compound; theory; remark; mean coordination by solid-angle shells; mean bond length by solid-angle shells [Å]
Fe56Zr19B25 metallic glass (at.%); r²SCAN; "a learned potential made the glass; the density missed its lab check"; 11.752; 2.574
Co69Zr7B24 metallic glass (at.%); r²SCAN; "a learned potential made the glass; the density missed its lab check"; 11.975; 2.432
Zr63Ti17B20 metallic glass (at.%); r²SCAN; "a learned potential made the glass; the density missed its lab check"; 11.810; 2.966
Fe56Hf9Zr9B26 metallic glass (at.%); r²SCAN; "a learned potential made the glass; the density missed its lab check"; 11.670; 2.551